Calculated properties

rhombohedral MgTi2C in R-3m, no. 166; PET-OMAD-S (machine-learned potential); elastic constant C44 36.41 GPa; Poisson's ratio (Hill average) 0.232; longitudinal speed of sound in a polycrystal 6.831 km/s; transverse speed of sound in a polycrystal 4.035 km/s; elastic Debye temperature 539.8 K
tetragonal MgSnN2 in I-42d, no. 122; PET-OMat-S (machine-learned potential); elastic constant C44 93.35 GPa; Poisson's ratio (Hill average) 0.274; longitudinal speed of sound in a polycrystal 6.398 km/s; transverse speed of sound in a polycrystal 3.568 km/s; elastic Debye temperature 486.4 K
ZnHg5S2Te4 in P3m1; PBEsol; elastic constant C44 13.05 GPa; Poisson's ratio (Hill average) 0.354; longitudinal speed of sound in a polycrystal 2.979 km/s; transverse speed of sound in a polycrystal 1.415 km/s; elastic Debye temperature 152.2 K
trigonal Pb2SnS2Te in P-3m1, no. 164; MACE-MPA-0 (machine-learned potential); elastic constant C44 33.19 GPa; Poisson's ratio (Hill average) 0.293; longitudinal speed of sound in a polycrystal 3.279 km/s; transverse speed of sound in a polycrystal 1.773 km/s; elastic Debye temperature 191.6 K
tetragonal LaMo2Ga2C in P4/mmm, no. 123; PET-OMAD-S (machine-learned potential); elastic constant C44 64.67 GPa; Poisson's ratio (Hill average) 0.286; longitudinal speed of sound in a polycrystal 5.503 km/s; transverse speed of sound in a polycrystal 3.010 km/s; elastic Debye temperature 390.8 K
tetragonal TlGa2AlAs4 in I-42m, no. 121; PET-OMAD-S (machine-learned potential); elastic constant C44 39.55 GPa; Poisson's ratio (Hill average) 0.285; longitudinal speed of sound in a polycrystal 4.161 km/s; transverse speed of sound in a polycrystal 2.283 km/s; elastic Debye temperature 261.0 K
rhombohedral Sr3Bi2 in R-3, no. 148; PBEsol; elastic constant C44 16.73 GPa; Poisson's ratio (Hill average) 0.251; longitudinal speed of sound in a polycrystal 2.981 km/s; transverse speed of sound in a polycrystal 1.718 km/s; elastic Debye temperature 167.6 K
tetragonal BeCu2SiTe4 in I-42m, no. 121; PET-OMAD-S (machine-learned potential); elastic constant C44 40.88 GPa; Poisson's ratio (Hill average) 0.289; longitudinal speed of sound in a polycrystal 4.160 km/s; transverse speed of sound in a polycrystal 2.266 km/s; elastic Debye temperature 258.5 K
cubic TiPdGe in F-43m, no. 216; PBEsol; elastic constant C44 77.44 GPa; Poisson's ratio (Hill average) 0.336; longitudinal speed of sound in a polycrystal 5.494 km/s; transverse speed of sound in a polycrystal 2.728 km/s; elastic Debye temperature 354.6 K
trigonal BaLaPt2Bi2 in P-3m1, no. 164; SevenNet-0 (machine-learned potential); elastic constant C44 16.20 GPa; Poisson's ratio (Hill average) 0.381; longitudinal speed of sound in a polycrystal 2.575 km/s; transverse speed of sound in a polycrystal 1.129 km/s; elastic Debye temperature 122.8 K
tetragonal LiPbAs in P4/nmm, no. 129; PBEsol; elastic constant C44 18.52 GPa; Poisson's ratio (Hill average) 0.280; longitudinal speed of sound in a polycrystal 3.284 km/s; transverse speed of sound in a polycrystal 1.816 km/s; elastic Debye temperature 216.9 K
trigonal Hg4SSe2Te in P3m1, no. 156; Stillinger-Weber (force field); elastic constant C44 16.55 GPa; Poisson's ratio (Hill average) 0.348; longitudinal speed of sound in a polycrystal 3.014 km/s; transverse speed of sound in a polycrystal 1.457 km/s; elastic Debye temperature 159.4 K
tetragonal Ti2Ru3AgAl2 in I-4m2, no. 119; PET-MAD-S 1.6 (machine-learned potential); elastic constant C44 87.78 GPa; Poisson's ratio (Hill average) 0.294; longitudinal speed of sound in a polycrystal 5.996 km/s; transverse speed of sound in a polycrystal 3.238 km/s; elastic Debye temperature 442.6 K
tetragonal ScIr2In in P4/mmm, no. 123; PET-OMat-S (machine-learned potential); elastic constant C44 86.71 GPa; Poisson's ratio (Hill average) 0.320; longitudinal speed of sound in a polycrystal 4.478 km/s; transverse speed of sound in a polycrystal 2.304 km/s; elastic Debye temperature 299.6 K
hexagonal YScCS in P-6m2, no. 187; HSE06; elastic constant C44 80.32 GPa; Poisson's ratio (Hill average) 0.220; longitudinal speed of sound in a polycrystal 7.375 km/s; transverse speed of sound in a polycrystal 4.419 km/s; elastic Debye temperature 564.6 K
tetragonal K2MgGeS4 in I-42m, no. 121; PET-MAD-S 1.6 (machine-learned potential); elastic constant C44 12.55 GPa; highest zone-centre vibration of the computed cell 393.0 cm⁻¹; Poisson's ratio (Hill average) 0.259; longitudinal speed of sound in a polycrystal 4.397 km/s; transverse speed of sound in a polycrystal 2.507 km/s; elastic Debye temperature 287.8 K